Calculated properties

Formula & Case & Functional & Remark & Migration barrier into a neighboring Mo vacancy [eV] \\
\hline
V substituted at the Mo position in non-crystalline MoN & unweighted average over sites & r2SCAN & not checked against measurements; a learned potential made the glass; sites were chosen for an easy hop of the host's atom & 0.96 \\